Calculated properties

We ran HSE on Mg₂CdS₃ [Cmc2₁] and found that its computed Eg (direct) is 3.74 eV.
We ran HSE on MgBe₂P₂ [P3̄m1] and found that its computed Eg (direct) is 3.51 eV.
We ran HSE on Cs₂KMoCl₆ [Fm3̄m] and found that its computed Eg (direct) is 3.75 eV, its mass per unit volume is 3.14 g cm⁻³ and its energy above the lowest-energy combination of other phases is -11 meV/atom.
We ran HSE on CuHg₂GaS₄ [Cm] and found that its computed Eg (direct) is 0.69 eV, its mass per unit volume is 5.92 g cm⁻³ and its energy above the lowest-energy combination of other phases is 63 meV/atom.
We ran HSE on ThTi₂O₆ [C2/c] and found that its computed Eg (direct) is 5.06 eV.
When MgTeO₃ [R3̄] is calculated with HSE, the computed Eg (direct) is 4.82 eV and the computed Eg (with SOC) is 4.70 eV.
When C6H2F4 [P21/c] is calculated with HSE, the computed Eg (direct) is 5.64 eV.
When Na₄Fe(P₃O₉)₂·4H₂O [P1̄] is calculated with r2SCAN+U, the computed Eg (direct) is 3.60 eV.
We ran r²SCAN on Zn4OSe3 [P-43m] and found that its computed Eg (direct) is 0.78 eV.
When Zn₂ScSbO₆ [R3] is calculated with r2SCANh, the computed Eg (direct) is 4.37 eV, the computed Eg (with SOC) is 4.36 eV, the mass per unit volume is 5.94 g cm⁻³ and the energy above the lowest-energy combination of other phases is 7 meV/atom.
We ran HSE on Mg₃SeS₂ [C2/c] and found that its computed Eg (direct) is 3.42 eV.
We ran HSE on Rb₂NaMnF₆ [I4/mmm] and found that its computed Eg (direct) is 3.62 eV and its computed Eg (with SOC) is 3.56 eV.